compound; space group; system; functional; remark; result
gaseous Ta(NMe2)4; -; name: tetrakis(dimethylamido)tantalum; ωB97X-D3(BJ); -; "Ta-N distance (center to ligand) 2.000 Å; smallest N-Ta-N angle 108 degrees; largest N-Ta-N angle 110 degrees"
adlayer of Cp on Mo/N-terminated β-Mo2N(001); -; 1.08 nm² cell; rev-vdW-DF2; -; "work function (3.7 per nm²) 3.78 eV; mean Bader charge per adsorbate (3.7 per nm²) -0.66 e; work function (4.6 per nm²) 4.05 eV; mean Bader charge per adsorbate (4.6 per nm²) -0.55 e"
an isolated pair of neutral N and Tl atoms; -; lowest electronic state found; scalar-relativistic r2SCAN; -; "highest occupied orbital energy (1.8 Å apart) -5.37 eV; highest occupied orbital energy (2 Å apart) -4.87 eV"
CHC(O)CHC(C)O* → CC(O)CHC(C)O* + H* on Mo(111); -; -; optB88-vdW//rev-vdW-DF2; the same calculation in rev-vdW-DF2 missed its lab check; activation barrier from the adsorbed reactant 1.04 eV
non-crystalline In-Ga oxide of metal composition In:Ga = 2:1; -; "O atom (bonded to 2 In and 2 Ga; 3.44 Å from the defect) at an O vacancy holding one H (charge -1; as H on metal; the missing O was bonded to 2 In and 1 Ga; nearest metals In at 1.4 Å, In at 1.9 Å, Ga at 2.2 Å, In at 3.4 Å and In at 3.4 Å)"; LAK on r2SCAN geometries; "such values missed their lab check; a learned potential made the glass; metals trap two of the electrons, and in HSE06 such forms are almost never as stable as charge +1"; quadrupole coupling C_Q of ¹⁷O 1.49 MHz
selenium–tungsten neutral-atom pair in isolation; -; lowest electronic state found, head-on collision, by centre-of-mass energy; scalar-relativistic CCSD(T); not checked against measurements; distance of closest approach (at 1000 eV) 0.673 Å
amorphous InGaZnO4; -; "Ga atom (bonded to 4 O; to 5 O without the defect; 3.77 Å from the defect) at an O vacancy holding one H (charge -1; as H on metal; the missing O was bonded to 1 In and 3 Zn; nearest metals In at 1.4 Å, Zn at 2.2 Å, Zn at 2.4 Å, Zn at 3.0 Å and In at 3.2 Å)"; DFT-r2SCAN; "not checked against measurements; a learned potential made the glass; metals trap two of the electrons, and in HSE06 such forms are almost never as stable as charge +1; includes a lasting rearrangement of the glass; without the cell's charged background, about 0.2 eV higher per unit of positive charge; with the core hole its sign may differ"; "initial-state Ga 1s binding-energy shift (relative to its element's mean in the defect-free film) 0.53 eV; initial-state Ga 1s binding-energy shift (relative to the same atom without the defect) 0.13 eV"
a-Al2O3 with a surface OH coverage of 7.2 per nm²; -; "reaction O-[C6H15Si]* + MoO2Cl2 → O-MoOCl2(O[C6H15Si])* at a full inhibitor layer of butyl(dimethylamino)dimethylsilane (bound by SiMe2(nBu)(NMe2) + H* → SiC6H15* + C2H7N; 2.7 per nm²), less one molecule per cell,, 1.11 nm² cell"; HSE06-D3(BJ)//r2SCAN+rVV10; "not checked against measurements; one patch of a glass that a learned potential made; the reference layer relaxed to a lower form; the slab has a lower form"; reaction energy (from the separated reactants to the adsorbed products) -1.36 eV
tetragonal (P42/nmc) ZrO2 with Ca on 3.12% of the cation sites and Mo on 3.12% of the cation sites; -; stress-free, one quasi-random Zr30CaMoO64 cell; DFT-PBEsol; the same calculation in r2SCAN+rVV10 missed its lab check; "mean static permittivity (at fixed strain) 43.9; lowest principal static permittivity (at fixed strain) 22.3; middle principal static permittivity (at fixed strain) 51.6; highest principal static permittivity (at fixed strain) 57.9"
an isolated pair of neutral Li and Cr atoms; -; lowest electronic state found, positive if the Cr end is positive; scalar-relativistic r2SCAN; -; "dipole moment (0.3 Å apart) 1.72 D; dipole moment (0.35 Å apart) 1.83 D; dipole moment (0.4 Å apart) 2.00 D; dipole moment (0.45 Å apart) 2.20 D; dipole moment (0.5 Å apart) 2.40 D; dipole moment (0.6 Å apart) 2.71 D"
a-SiO2 with a surface OH coverage of 4.1 per nm²; -; reaction O-H* + CoCp2 → O-Co(C5H5)* + CpH (CoCp2 = bis(cyclopentadienyl)cobalt), 1.45 nm² cell; rev-vdW-DF2//r2SCAN+rVV10; "not checked against measurements; its electronic state is in doubt; one patch of a glass that a learned potential made; other bonds change too; the slab has a lower form"; "reaction energy (from the separated reactants to the separated products) 1.03 eV; desorption energy of the gaseous product 1.53 eV"
perovskite-phase SrTiO3 with La occupying 4 of the Sr sites and Ga occupying 4 of the Ti sites in 8 formula units; -; one quasi-random cell, stress-free, space group P1, pseudocubic axes a ≤ b ≤ c; DFT-PBEsol; not checked against measurements; "lattice constant a 3.875 Å; lattice constant b 3.885 Å; lattice constant c 3.900 Å; volume per formula unit 58.70 Å³; mean bond angle at the anions that join octahedra 163.2 degrees; largest deviation of a cell angle from 90° 0.3 degrees"
ion-pair production in the gas phase (e + CClI2 → CI2⁺ + Cl⁻ + e); -; -; ωB97M-V//ωB97X-D3(BJ); not checked against measurements; thermochemical threshold energy at 0 K 7.78 eV
Ti_Ru substitution at the Σ3 (111)[1-10] STGB in CsCl-type RuAl; -; 3.24 solute atoms per nm²; DFT-r2SCAN; -; "shortest Ti-Ru distance 2.24 Å; shortest Ti-Al distance 2.68 Å; Bader charge of the Ti solute 1.17 e; expansion normal to the boundary, relative to the clean one 0.05 Å"
substitutional iridium on an palladium site in a-Pd80Si20; -; mean over sites; DFT-r2SCAN; "this method missed its lab check; a learned potential made the glass; other atoms move most in some hops; some hops don't start from their lowest state; some hops differ from the host atom's; sites were chosen for an easy hop of the host's atom"; activation energy of the vacancy hop relative to Pd's own (barrier difference less binding) 0.07 eV
monoclinic P21/c Hf0.5Zr0.5O2 co-doped with Al (6.25%) and Ta (6.25%) on the cation sublattice; -; stress-free, one quasi-random Hf14Zr14Al2Ta2O64 cell; DFT-r2SCAN; not checked against measurements; energy relative to the polar Pca21 phase -54.3 meV per formula unit
CH3NH* → CH2NH* + H* on Ir(111); -; -; harmonic transition-state theory on rev-vdW-DF2; this method missed its lab check on barriers; "log10 of the forward rate constant in s⁻¹ (200 °C) 7.9; log10 of the forward rate constant in s⁻¹ (300 °C) 8.8; log10 of the forward rate constant in s⁻¹ (400 °C) 9.4; log10 of the backward rate constant in s⁻¹ (300 °C, per site at unit coverages) 5.5"
aluminum-doped ZrO2, antipolar orthorhombic phase (Pbca), 6.25% of cation sites doped, 1.56% of oxygen sites vacant as compensation; -; clamped to the polar phase's (111) plane at +2% biaxial strain, in its own lowest orientation, one quasi-random Zr30Al2O63 cell; DFT-PBEsol; not checked against measurements; "shortest edge of the pseudocubic cell 5.077 Å; middle edge of the pseudocubic cell 5.095 Å; longest edge of the pseudocubic cell 5.268 Å"
amorphous In-Ga-Zn oxide (In:Ga:Zn = 4:1:1); -; "O atom (bonded to 3 In and 1 Zn; 3.30 Å from the defect) at an O vacancy holding two H (charge 0; as two H on metals; the missing O was bonded to 3 In and 1 Ga; nearest metals In at 2.2 Å, In at 2.2 Å, In at 2.2 Å, Ga at 2.3 Å and In at 3.1 Å)"; LAK on r2SCAN geometries; "such values missed their lab check; a learned potential made the glass"; quadrupole coupling C_Q of ¹⁷O 2.33 MHz
gaseous IrOI2; -; name: diiodooxoiridium; B2GP-PLYP-D3(BJ)//ωB97X-D3(BJ); not checked against measurements; "vertical ionization energy 8.66 eV; adiabatic electron affinity 2.70 eV"
gas-phase dissociation BMe2(OtBu)⁺ → BMe2 + OtBu⁺ (rearranged); -; -; ωB97M-V//ωB97X-D3(BJ); not checked against measurements; dissociation energy at 0 K 2.50 eV
MoSi2; I4/mmm, no. 139; free-standing (101) slab, 0.59 nm thick,, 6 atomic layers, both faces Si-terminated and cut 0.99 Å above the next Mo layer, with 7.4 H atoms/nm² adsorbed in an ordered layer on the top face, 300 K, current along [010]; DFT-r2SCAN; not checked against measurements; "ballistic conductance per width (Fermi level shifted by -0.2 eV) 3.07 G₀/nm; ballistic conductance per width (Fermi level shifted by -0.1 eV) 3.13 G₀/nm; ballistic conductance per width (Fermi level shifted by +0.1 eV) 3.74 G₀/nm; ballistic conductance per width (Fermi level shifted by +0.2 eV) 3.19 G₀/nm"
surface reaction cyclo[CH2CH2CH2CH2CH2CH](ads) → cyclo[CH2CH2CH2CH2CHCH](ads) + H(ads) on Ru(10-11); -; -; RPBE//rev-vdW-DF2; not checked against measurements; reaction energy (each species adsorbed separately) -0.61 eV
a-InGaZnO (In:Ga:Zn = 2:2:1); -; "Ga atom (neighbours O at 1.88, 1.89, 1.95, 2.01 and 2.08 Å; nearest metal Zn at 2.80 Å), defect-free, quenched sample 6"; r2SCAN ΔSCF; "not checked against measurements; a learned potential made the glass"; core-level Ga 2p binding-energy shift (relative to its element's mean in the defect-free film) -0.11 eV